{"compound": "asymmetric Σ75 boundary between bcc Mo grains with (3 -4 0) and (2 -11 10) boundary planes, misorientation 52.2°, with an interstitial S atom", "system": "site 85 of 93, sorted from most to least stable with an ML potential, 0.67 solute atoms nm⁻²", "method": "DFT (r2SCAN)", "remark": "not checked against measurements; the solute changed the boundary's structure", "energy of segregation from the most favorable bulk Mo site (negative for exothermic segregation) [eV]": 0.40}